Computed values

1. ZnCdTaN3 (space group C2/m): PET-OMAD-S (machine-learned potential) formation energy -0.34 eV/atom
2. HfTaNb6 (space group Amm2), neutral vacancy on the Nb sublattice (site 4 of 4), 32-atom cell: r2SCAN+SOC density of states within about 0.4 eV of the Fermi level 1.279 states/eV per atom
3. Au3In4Sn2 (space group I-4m2), neutral interstitial C atom, 45-atom cell: SCAN+rVV10 density of states within about 0.4 eV of the Fermi level 0.324 states/eV per atom
4. Y2Pt6Si (space group C2/m): PET-MAD-S 1.6 (machine-learned potential) shear modulus (Hill average) 52.36 GPa, Young's modulus (Hill average) 141.4 GPa, Poisson's ratio (Hill average) 0.350, longitudinal speed of sound in a polycrystal 3.979 km/s, transverse speed of sound in a polycrystal 1.912 km/s, elastic Debye temperature 245.4 K
5. GaP(0001) surface (space group R-3m), 19.1 Å film: PET-MAD-S 1.6 (machine-learned potential) surface energy 1.55 J/m2 [lab value: GaP (zinc-blende, F-43m): surface energy = 1.9 J/m² ((110) face)]
6. Cu2In2Sb (space group C2/m): PET-MAD-S 1.6 (machine-learned potential) (remark: without LO-TO splitting) highest zone-center phonon 214 cm-1
7. Sr5Cu3 (space group Fmmm), Zn incorporated on the Cu sublattice (8-fold site), 1 in 12: r2SCAN meta-GGA substitution energy -0.57 eV
8. ordered Zr0.25Ti0.75AuIn2 (space group I4/mmm): SevenNet-0 (machine-learned potential) bulk modulus 89 GPa